DFT results

r²SCAN+rVV10 predicts that the reaction Ga(CH3)3(g) → Ga(CH3)2* + CH3* (dissociative adsorption; Ga(CH3)2 goes to the N atom and CH3 to the In atom) at two top atoms that face each other across a trough (bare In and bare N) on clean (101̄0)-oriented InN surface (lateral cell area of 1.61 nm²) has a TS distance between the Ga and N atoms that become bonded of 2.03 Å, a TS distance between the C and In atoms that become bonded of 2.78 Å, a transition-state interatomic distance of the Ga–C bond broken in the reaction of 2.09 Å and a lower bound on the size of the imaginary frequency along the reaction coordinate at the TS of 36 cm^-1.